intermetallic La₂RuSn₂ (C2/m) by r²SCAN => D(EF) with spin-orbit interaction 0.69 per eV per atom
Y2MgMnO6 (P21/c) by r²SCAN+U => principal component of the electric field gradient at the yttrium site -7.38 ×10²¹ V/m², Y-site field-gradient asymmetry parameter 0.27, principal component of the electric field gradient at the magnesium site -0.37 ×10²¹ V/m², Mg-site field-gradient asymmetry parameter 0.78, magnitude of the Mg quadrupole coupling constant 1.79 MHz, highest-frequency Mg NQR line 0.491 MHz
intermetallic Ni₃Rh₂Pt₃ (Immm) by r²SCAN => principal component of the electric field gradient at the rhodium site -1.56 ×10²¹ V/m², Rh-site field-gradient asymmetry parameter 0.78
Sr₂PtRhO₆ (strontium platinum rhodium oxide) (C2/m) by r²SCAN => VB1–VB2 splitting in the spin channel of the VBM 0.14 eV
Cs₃Cu₂I₅ (cesium copper iodide) (Pnma) by r²SCAN+rVV10 => hole effective mass along [010] 10 mₑ, effective mass of holes in the c direction 25 mₑ, hole effective mass along the a axis 33 mₑ
K₂Zr(C₂O₄)₃·2H₂O (C2/c) by r²SCAN+rVV10 => energy separation ΔE to the next valence band 0.00 eV
intermetallic Y₄Ni₃Cu (Pmm2) by r²SCAN => single-crystal elastic constant C11 96.9 GPa, single-crystal elastic constant C12 70.8 GPa, single-crystal elastic constant C13 57.2 GPa, single-crystal elastic constant C22 107 GPa, single-crystal elastic constant C23 76.1 GPa, single-crystal elastic constant C33 96.2 GPa
La₂Pd₆B (lanthanum palladium boride) (P-3m1) by r²SCAN => L* 76, CIE a* -4, colour coordinate b* 4, colour coordinate C* (CIELAB) 5
CoMoTeO6 (P21212) by r²SCAN+U+rVV10 => hole effective mass along [010] 2.9 mₑ, hole effective mass along the a axis 3.1 mₑ, effective mass of holes in the c direction 24 mₑ
TlCoZrS₃ (thallium cobalt zirconium sulfide) (P2₁/m) by r²SCAN => average spin moment ms per Co site including the moments it induces 1.8 μB
MgNi₆Ge₆ (magnesium nickel germanide) (P6/mmm) by r²SCAN => rigidity modulus 59.0 GPa, Young's modulus 156 GPa, transverse contraction ratio 0.33, crystal density 7.86 g/cc, bulk modulus B 148 GPa, universal anisotropy factor AU 0.52
intermetallic ScPtAu₂ (I-4m2) by r²SCAN => Fermi-level density of states 0.29 per eV per atom